Calculated properties

## hafnium(IV) carbide (HfC) [Fm-3m, No. 225], Ga solute, rich limits set by the pure elements or spontaneous vacancies, ignoring other compounds
RPBE on r²SCAN geometries results
remark: the same calculation in r2SCAN missed its lab check; this route is in doubt
activation energy for Hf-vacancy-mediated diffusion at equilibrium under Hf-rich conditions, referenced to the most stable site: 12.18 eV
activation energy for Hf-vacancy-mediated diffusion at equilibrium under C-rich conditions, referenced to the most stable site: 8.95 eV